Simulation summary

Calculations on vacancy-ordered double perovskite cesium hexabromostannate with PBE yield a Poisson's ratio (Hill) of 0.270, a longitudinal wave velocity of the polycrystalline aggregate of 1.885 km s⁻¹, a v_t (polycrystal) of 1.057 km s⁻¹ and a Θ_D (elastic) of 102.9 K.
With PBE, we obtain for LiAsSe2 (space group Cc) (remark: doubtful: it includes the strain energy of another functional's geometry) an energy per atom referenced to the C2/m structure of -13.16 meV/atom.
With WC, we obtain for a 2D form of S4SnZr a conduction band minimum below the vacuum level of 6.30 eV.
Calculations on GeN2OTi (space group No. 9) with PBE yield a calculated bandgap of 2.51 eV.
With PET-OMat-S (machine-learned potential), we obtain for CoNiPt2 (space group No. 65) (under biaxial strain of -0.75% in the (100) plane) (remark: not the ground state) a ΔE vs. the undeformed cell of 1.724 meV/atom and a mean in-plane stress σ_∥ (positive = tensile) of -2.785 GPa.
With LDA, we obtain for ordered PbSe0.5Te0.5 (space group No. 123) an atomic volume of 30.0 Å³ per atom.
Calculations on ordered NiGe0.25Si0.75 (space group No. 6) (under biaxial strain of +3% in the (001) plane) with PBE yield an average DOS within approximately ±0.2 eV of the Fermi level of 0.278 states/eV per atom and a mean in-plane stress σ_∥ (positive = tensile) of 6.949 GPa.
With PBE, we obtain for F5MgSb (space group No. 14) (under biaxial strain of +0.8% in the (010) plane) an atomic volume of 14.6 Å³ per atom.
With PBE, we obtain for ScPb2SbO6 (space group Fm-3m) (-0.5% biaxial strain in the (111) plane) (remark: doubtful: the cells may differ in a second way, such as a distortion that only some of them made, so their differences needn't come from the stated change) an atomic volume of 13.8 Å³ per atom.
With HSEsol, we obtain for Zn3S2Te (space group I-4m2) (-1.5% biaxial strain in the (001) plane) a calculated bandgap of 1.82 eV.
Calculations on Sn3S4Se2 (space group Cm) with LDA yield a calculated bandgap of 0.71 eV.
With PBEsol, we obtain for ordered MgS0.625Se0.375 (space group No. 156) a min. optical phonon freq. at Γ (imag. as negative) of 26.85 cm^-1, a mean high-frequency relative permittivity of 4.396, a polarization-averaged long-wavelength refractive index of 2.097 and a Δn (n_e − n_o) of 0.004.
With PBE, we obtain for ordered Mg0.5Cd0.5Te (space group No. 122) (+1% uniaxial strain parallel to [001]) an atomic volume of 35.4 Å³ per atom.
With MS2, we obtain for NbO10Ta2V (space group No. 38) (remark: doubtful) a m_h* (harmonic average over directions) of 4.103 mₑ.
Calculations on C2N3Ti5 (space group No. 139) (biaxially strained by +1% in the (110) plane, cell otherwise fixed) with revTPSS yield an average DOS within approximately ±0.2 eV of the Fermi level of 0.336 states/eV per atom.
Calculations on ordered AlP0.5As0.5 (space group No. 31) (under biaxial strain of +0.8% in the (001) plane) with PBEsol yield a static ε_r of 11.2.
Calculations on Se4SnZr (space group No. 65) (under 6 GPa pressure) with LAK yield a calculated bandgap of 0.00 eV.
Calculations on O6Pb2SnTi (space group No. 25) with PBE yield a conduction-band effective mass of 0.60 mₑ.
With PBEsol, we obtain for ordered ZnS0.5Se0.5 (space group No. 156) (-0.75% uniaxial strain parallel to [0001]) an atomic volume of 20.7 Å³ per atom.
Calculations on HfMg7 (space group No. 225) with PBE yield a density of 3.215 g/cm3, an average nearest-neighbor distance of 3.169 Å, an a-axis lattice constant of 8.964 Å and an average Hf-site bond length (12 nearest neighbors) of 3.169 Å.
With vdW-DF2, we obtain for MnBr2 (manganese bromide) (space group No. 164) (remark: not the ground state) a net magnetic moment μ of 1.67 μ_B/atom.
With AM05, we obtain for AlIn2N3 (space group No. 156) (under biaxial strain of -1% in the (0001) plane) a conduction-band effective mass of 0.07 mₑ.
Calculations on phosgenite-type Br2CO3Pb2 (under 5 GPa pressure) with LAK yield a m_h* (harmonic average over directions) of 0.750 mₑ.
With LDA, we obtain for GaAl2B2N5 (space group Cm) (+1% uniaxial strain along [001]) (remark: doubtful) a m_h* (harmonic average over directions) of 0.812 mₑ.
Calculations on NbGe2 (niobium digermanide) (space group No. 139) (under 9 GPa pressure) with PBEsol yield an atomic volume of 15.2 Å³ per atom.
With EAM (force field), we obtain for TiCo2Al (space group P4/mmm) (+3% biaxial strain in the (110) plane, other dimensions held) a ΔE vs. the undeformed cell of 15.55 meV/atom and a mean in-plane stress σ_∥ (positive = tensile) of 5.317 GPa.
Calculations on Nb2W (space group No. 164) (under biaxial strain of +1% in the (0001) plane) with PBEsol (remark: doubtful) yield an average v_F of 5.022 10⁵ m/s.
Experiment gives Ru (hexagonal, P63/mmc) at ambient pressure a band gap of 0 eV (a metal, no gap). With PBE, we obtain for Ru (ruthenium) (under 8 GPa pressure) a calculated bandgap of 0.00 eV.
With PET-OMAD-S (machine-learned potential), we obtain for N2NbV (space group No. 156) (under biaxial strain of +0.5% in the (0001) plane) a ΔE vs. the undeformed cell of 0.917 meV/atom and a mean in-plane stress σ_∥ (positive = tensile) of 3.025 GPa.
Calculations on RbCuTiN2 (space group P-4m2) (-3% uniaxial strain along [100]) with PBE yield a calculated min. direct gap of 1.047 eV.
With PET-OMAD-S (machine-learned potential), we obtain for HfZrNbN3 (space group Imm2) (+1.6% biaxial strain in the (001) plane, other dimensions held) a ΔE vs. the undeformed cell of 10.93 meV/atom and a mean in-plane stress σ_∥ (positive = tensile) of 9.446 GPa.
Calculations on a 2D form of ZrSe2 (zirconium diselenide) (uniaxial ε = -1.2% along the shortest lattice translation) with PBE0@PBE yield an ionization potential of 6.18 eV.